## Sn2Ni2CuAg3 (space group Pm, monoclinic), uniaxial strain ∥ [001]: -1%
DFT (LDA) results
remark: doubtful: the average over energy may be far from the value at the Fermi level itself, and can even change the other way
density of states within about 0.2 eV of the Fermi energy: 0.445 states/eV per atom

## CeS (space group Fm-3m, cubic)
DFT-PBE results
remark: doubtful
density of states within about 0.2 eV of the Fermi energy: 2.473 states/eV per atom

## NbCrSi (space group P3m1)
PW91 results
density of states within about 0.2 eV of the Fermi energy: 0.874 states/eV per atom
mean magnitude of the group velocity on the Fermi surface: 3.297 10⁵ m/s

## CoPtGeSi (space group Pmc2_1, orthorhombic)
r²SCAN+rVV10 results
density of states within about 0.2 eV of the Fermi energy: 0.205 states/eV per atom

## CoRu5NbTa (space group Immm, orthorhombic), uniaxial strain ∥ [100]: -3%
DFT-PBE results
density of states within about 0.2 eV of the Fermi energy: 1.117 states/eV per atom
strain energy: 14.36 meV atom⁻¹
uniaxial normal stress (compression negative): -10.86 GPa

## simple cubic Sn
optB88-vdW results
remark: doubtful
density of states within about 0.2 eV of the Fermi energy: 0.644 states/eV per atom
mean magnitude of the group velocity on the Fermi surface: 12.71 10⁵ m/s

## ordered P2S1.5Se1.5 (space group Cm, monoclinic)
RPBE+D3 results
remark: doubtful
density of states within about 0.2 eV of the Fermi energy: 0.096 states/eV per atom

## NbVCP (space group P-6m2, hexagonal), -2.4% biaxial strain parallel to (10-10), zero out-of-plane strain
MS2 results
remark: doubtful: the k-mesh, or the interpolation on it, may be too coarse
density of states within about 0.2 eV of the Fermi energy: 0.336 states/eV per atom

## Zr3WRu2Si3 (space group Amm2), +0.5% biaxial strain in the (100) plane
DFT-PBEsol results
density of states within about 0.2 eV of the Fermi energy: 0.370 states/eV per atom
strain energy: 0.575 meV atom⁻¹
mean in-plane stress (negative in compression): 1.492 GPa

## SnPdSb2 (space group R3m, rhombohedral), +1.5% [11-20]/[1-100] shear strain
DFT-PBE results
density of states within about 0.2 eV of the Fermi energy: 0.403 states/eV per atom
mean magnitude of the group velocity on the Fermi surface: 7.063 10⁵ m/s
strain energy: 0.217 meV atom⁻¹
shear stress τ: 0.149 GPa

## Sn2Al2FeMn (space group P-4m2, tetragonal), (001) plane strained biaxially by -2.4%
r²SCAN+rVV10 results
density of states within about 0.2 eV of the Fermi energy: 0.549 states/eV per atom
spin polarization near the Fermi level: -46.84 %
largest local magnetic moment (spin contribution): 2.925 Bohr magnetons

## HgPd2Ti (space group Fm-3m, cubic), at the lattice parameters of TiPd2Zn
DFT-PBEsol results
density of states within about 0.2 eV of the Fermi energy: 0.767 states/eV per atom
mean magnitude of the group velocity on the Fermi surface: 3.703 10⁵ m/s

## CaCu5-type Cu5La
LAK results
density of states within about 0.2 eV of the Fermi energy: 0.625 states/eV per atom

## L21 FeCo2Si
DFT-PBE results
remark: doubtful
density of states within about 0.2 eV of the Fermi energy: 0.790 states/eV per atom
spin polarization near the Fermi level: -53.26 %

## MoHfZrSi6 (space group P2, monoclinic)
rev-vdW-DF2 results
density of states within about 0.2 eV of the Fermi energy: 0.249 states/eV per atom

## Mn3RhN (space group Pm-3m)
DFT (LDA) results
density of states within about 0.2 eV of the Fermi energy: 1.230 states/eV per atom

## ZrAl2Sn (space group Pmm2), +2% uniaxial strain along [100]
WC results
density of states within about 0.2 eV of the Fermi energy: 0.437 states/eV per atom

## WTaS4 (space group P2/m, monoclinic)
rev-vdW-DF2 results
density of states within about 0.2 eV of the Fermi energy: 0.519 states/eV per atom

## Rh
DFT (r2SCAN) results
density of states within about 0.2 eV of the Fermi energy: 1.283 states/eV per atom
mean magnitude of the group velocity on the Fermi surface: 6.241 10⁵ m/s

## CrN (space group P-6m2)
DFT-PBEsol results
density of states within about 0.2 eV of the Fermi energy: 0.664 states/eV per atom
mean magnitude of the group velocity on the Fermi surface: 3.446 10⁵ m/s

## CoPd3Ni2 (space group C2/m), -4.5% uniaxial strain along [001], other dimensions held
DFT-PBEsol results
density of states within about 0.2 eV of the Fermi energy: 1.162 states/eV per atom
spin polarization near the Fermi level: -73.01 %
largest local magnetic moment (spin contribution): 1.869 Bohr magnetons

## AlCuNi (space group Cm, monoclinic), uniaxial strain ∥ [001]: +2.4%
DFT-PBE results
density of states within about 0.2 eV of the Fermi energy: 0.506 states/eV per atom
strain energy: 1.714 meV atom⁻¹
uniaxial normal stress (compression negative): 1.693 GPa

## W2HfO6 (space group C2, monoclinic), at the lattice parameters of HfTi2O6
DFT-PBEsol results
density of states within about 0.2 eV of the Fermi energy: 0.484 states/eV per atom

## Ca3SiGe5 (space group R3, rhombohedral), -2.4% biaxial strain parallel to (0001), zero out-of-plane strain
DFT (r2SCAN) results
density of states within about 0.2 eV of the Fermi energy: 0.080 states/eV per atom